First-principles data

Within revTPSS, BaMg2O3 (space group Immm) is found to have a theoretical band gap of 3.22 eV. rhombohedral As4 Ga1 In4 P1 (space group #160) (biaxial ε∥ = +1.5%, (0001) plane) was studied in HISS, where its theoretical smallest direct gap equals 0.845 eV, its energy relative to the unstrained cell equals 5.402 meV/atom and its mean in-plane stress, positive in tension equals 2.146 GPa.